Computed values

According to LAK, GaAlAs₂ (Cm) has a mh* (harmonic average over directions) of 0.266 m_0. According to DFT-r2SCAN, ScAgGe₂ (P4/nmm) has a bulk modulus B0 of 91 GPa. According to DFT-r2SCAN, Rh₄CuNiAl₆ (C2/m) has a bulk modulus B0 of 190 GPa. According to DFT-r2SCAN, PbSrPBr (R3m) (fixed BaSrPBr cell) has a shear modulus (VRH average) of 11.07 GPa, a Young's modulus (Voigt–Reuss–Hill average) of 26.61 GPa, an elastic constant C11 of 41.50 GPa, an elastic constant C12 of 10.59 GPa and an elastic constant C13 of 7.14 GPa.